Calculated properties

We ran HISS on PtNiGe2Si2 in R-3m (uniaxial strain ε = +1.2% along [0001]) and found that its cell volume per atom is 15.4 Å³ per atom.

We ran LDA on AlP in P42/mnm (-1.5% biaxial strain in the (100) plane) and found that its computed bandgap energy is 1.66 eV. In the lab, unstrained AlP (F-43m) shows a band gap of 2.43 eV.